Simulation summary

[HSE06 (partly with r2SCAN force constants) + T-matrix and Boltzmann transport] AlSb (space group F-43m), C on Sb's site, charge -1, no free-carrier scattering, 1e20 defects/cm³ (remark: the same calculation in r2SCAN missed its lab check on dopants that give free carriers): average phonon-defect scattering rate at 0.5 THz due to the mass difference only = 0.048 ns⁻¹, average phonon-defect scattering rate at 1 THz due to the mass difference only = 0.75 ns⁻¹, average phonon-defect scattering rate at 1.5 THz due to the mass difference only = 4.1 ns⁻¹, average phonon-defect scattering rate at 2 THz due to the mass difference only = 16 ns⁻¹, average phonon-defect scattering rate at 3 THz due to the mass difference only = 72 ns⁻¹